We ran DFT (r2SCAN) on Al on Ga's site with added H near the interface of amorphous HfO2 on amorphous InGa3Zn2O8 (1.1 Å into the amorphous InGa3Zn2O8 from interface 1) (remark: one site in one model; shallow levels aren't counted) and found that its stable charge state across the a-InGa3Zn2O8 band gap is 1 e.

When an O vacancy with added H near the interface of amorphous Al2O3 on amorphous InGa3Zn2O8 (0.7 Å into the amorphous Al2O3 from interface 1) is calculated with DFT (r2SCAN) (remark: one site in one model; shallow levels aren't counted; the passivant doesn't stay bonded at the defect; includes a wider rearrangement of the stack), the stable charge state across the a-InGa3Zn2O8 band gap is 3 e.